The reaction Mo(cht)(CO)3 → C10H7MoO3* + H* (by C-H scission, on the surface's metal atoms; Mo(cht)(CO)3 = tricarbonyl(cycloheptatriene)molybdenum) at a full inhibitor layer of 3-hexyne (bound by hexyne → C6H9* + ½ H2; 2.8 per nm²) on clean TiN(100) (1.78 nm² cell, gas at 10 Pa) was studied in transition-state theory on rev-vdW-DF2//r2SCAN+rVV10 (remark: not checked against measurements; a product has no bond to the surface, and might desorb; with estimated vibrations), where its log10 of the reverse rate constant in s⁻¹ at 250 °C equals -0.7.